Computed values

Compound & Space group & Theory & Result \\
\hline
Y2Sc2C & P-3m1, no. 164 & r2SCAN & Y 4d partial density of states at the Fermi level per eV per Y atom 0.73; Sc 3d partial density of states at the Fermi level per eV per Sc atom 0.39; C 2p partial density of states at the Fermi level per eV per C atom 0.090 \\
Co5Pd & C2/m, no. 12 & r2SCAN & Co 3d partial density of states at the Fermi level per eV per Co atom 0.75; Pd 4d partial density of states at the Fermi level per eV per Pd atom 0.33 \\
VRhPt & C2/m, no. 12 & r2SCAN & V 3d partial density of states at the Fermi level per eV per V atom 0.77; Rh 4d partial density of states at the Fermi level per eV per Rh atom 0.56; Pt 5d partial density of states at the Fermi level per eV per Pt atom 0.20 \\
Na3Sr7Pt2 & Cmmm, no. 65 & r2SCAN & Sr 4d partial density of states at the Fermi level per eV per Sr atom 0.49; Pt 5d partial density of states at the Fermi level per eV per Pt atom 0.054 \\
Y6Co2Ga & Immm & r2SCAN & Y 4d partial density of states at the Fermi level per eV per Y atom 0.56; Co 3d partial density of states at the Fermi level per eV per Co atom 0.69; Ga 4s partial density of states at the Fermi level per eV per Ga atom 0.022; Ga 4p partial density of states at the Fermi level per eV per Ga atom 0.21 \\
Ca2Pd2Si & Fdd2, no. 43 & r2SCAN & Ca 3d partial density of states at the Fermi level per eV per Ca atom 0.18; Pd 4d partial density of states at the Fermi level per eV per Pd atom 0.099; Si 3p partial density of states at the Fermi level per eV per Si atom 0.28 \\
TaHS & P-3m1, no. 164 & r²SCAN+rVV10 & Ta 5d partial density of states at the Fermi level per eV per Ta atom 0.34; H 1s partial density of states at the Fermi level per eV per H atom 0.00; S 3p partial density of states at the Fermi level per eV per S atom 0.025 \\
LaSc2Ru & P4/mmm, no. 123 & r2SCAN & La 5d partial density of states at the Fermi level per eV per La atom 1.51; La 4f partial density of states at the Fermi level per eV per La atom 0.17; Sc 3d partial density of states at the Fermi level per eV per Sc atom 0.47; Ru 4d partial density of states at the Fermi level per eV per Ru atom 0.18 \\
Ag7Au4Sb & C2/m & r2SCAN & Ag 4d partial density of states at the Fermi level per eV per Ag atom 0.043; Au 5d partial density of states at the Fermi level per eV per Au atom 0.070; Sb 5s partial density of states at the Fermi level per eV per Sb atom 0.038; Sb 5p partial density of states at the Fermi level per eV per Sb atom 0.56 \\
K2Mn2US6 & C2/m & r2SCAN & Mn 3d partial density of states at the Fermi level per eV per Mn atom 0.24; U 6d partial density of states at the Fermi level per eV per U atom 0.021; U 5f partial density of states at the Fermi level per eV per U atom 0.15; S 3p partial density of states at the Fermi level per eV per S atom 0.16 \\
La6Ir3Se & P2_1/m, no. 11 & r2SCAN & La 5d partial density of states at the Fermi level per eV per La atom 0.67; La 4f partial density of states at the Fermi level per eV per La atom 0.064; Ir 5d partial density of states at the Fermi level per eV per Ir atom 0.093; Se 4p partial density of states at the Fermi level per eV per Se atom 0.071 \\
Ni2Rh3Cu & C2/c, no. 15 & r2SCAN & Ni 3d partial density of states at the Fermi level per eV per Ni atom 1.23; Rh 4d partial density of states at the Fermi level per eV per Rh atom 1.24; Cu 3d partial density of states at the Fermi level per eV per Cu atom 0.30 \\